Computed values

WS2 doped to 10^20.3 cm⁻³ with niobium and grown at 1100 °C with the anion chemical potential a fraction 1 of the way from the anion-poor to the anion-rich limit by r²SCAN (remark: an upper limit) → decimal logarithm of the compensation charge density in cm⁻³ 12